First-principles data

Within HSE, a nearest-neighbor Ge_Si–Zn_Si pair in silicon (charge -1, spin 1/2, about Cs symmetry, nucleus: Si with 4 Si at 2.36 Å, 5.91 Å from the atom with the most spin, mean of 2 alike) (remark: sensitive to the k-mesh; the isotropic part lacks core polarization) is found to have an isotropic ²⁹Si hyperfine parameter A_iso of -6.88 MHz and an anisotropic ²⁹Si hyperfine constant b (A∥ = a + 2b) of -1.89 MHz.